DFT results

r2SCAN+rVV10 run on substrate-free film with 6 layers of cations cut parallel to (001) from a theta-phase Al2O3 crystal (C2/m), ε_∥ = -2% (biaxial), both faces clean, (hkl) in the 11.8 × 2.9 × 5.6 Å setting (remark: not checked against measurements) finished: mean bond length of surface oxygen with 2 cation neighbours = 1.66 Å, average Bader charge on surface O atoms bonded to 2 cations = -1.61 e, mean bond length of surface oxygen with 4 cation neighbours = 1.97 Å, average Bader charge on surface O atoms bonded to 4 cations = -1.68 e
r2SCAN+rVV10 run on a free-standing (001) film of 6 cation layers cut from tetragonal (P42/nmc) Hf0.5Zr0.5O2, indexed on a 3.6 × 3.6 × 5.2 Å cell, Hf and Zr in alternate planes, with 4 H2O taken up on each face per 26 Å² cell (remark: not checked against measurements; it may have no barrier to the lower form; some molecules are loosely bound and turn easily; sensitive to the arrangement of H; only metastable) finished: mean cation–O bond length for 2-coordinate O on the lower-vacuum-level side = 2.03 Å, ⟨q_Bader⟩ of O bound to 2 cations at the lower-E_vac surface = -1.27 e, mean cation–O bond length for 4-coordinate O on the lower-vacuum-level side = 2.22 Å, ⟨q_Bader⟩ of O bound to 4 cations at the lower-E_vac surface = -1.33 e, average bond length d of OH with 2 cation neighbors on the lower-vacuum-level side = 2.24 Å, atoms-in-molecules (AIM) charge averaged over OH species bonded to 2 cations on the face with the lower-lying vacuum level = -0.70 e